Calculated properties

When the reaction MoCl5 → MoCl4* + Cl* at a full inhibitor layer of isopropanol (bound by iPrOH → C3H7O* + ½ H2; 5.0 per nm²) on bare TiN(100) (1.78 nm² cell) is calculated with optB88-vdW//r2SCAN+rVV10 (remark: not checked against measurements; a product has no bond to the surface, and might desorb), the reaction energy (from the separated reactants to the adsorbed products) is -2.03 eV.